Calculated properties

Calculations on BaSb2B2O7 in R32, No. 155 with HSE06+BSE yield an Eb^exc of the direct-exciton ground state of 0.675 eV, an EX (lowest bright state) of 3.314 eV and a n_BSE(589 nm) of 2.222.
With TASK, we obtain for KRhS2 in R-3m, No. 166 a me* of 0.53 m_e.
Calculations on In3AlNAs3 in Cm, No. 8 with r²SCAN yield an average nearest-neighbor distance at the 4-coordinate N site of 2.205 angstrom.
Calculations on Na2ZnSiTe4 in I-4, No. 82 with AK13 yield an average high-frequency dielectric constant of 4.931 and an isotropically averaged refractive index n(λ → ∞) of 2.220.
With r2SCAN+D3(BJ), we obtain for LuGaTe3 in Cmc2_1, No. 36 a harmonic average of the effective mass of holes over crystal directions of 0.330 m_e.
With optB86b-vdW, we obtain for B2PAs in P-4m2 (-0.75% biaxial strain in the (100) plane) an E_strain of 1.785 meV atom⁻¹ and an average of the two in-plane principal stresses (tension taken as positive) of -2.964 GPa.
Calculations on Mg4ZnS4Te in I-4, No. 82 with LDA yield a computed bandgap of 2.4 eV.
Calculations on KAgSbCl6 in C2, No. 5 with GGA-PBEsol yield a ΔHf of -1.0 eV per atom.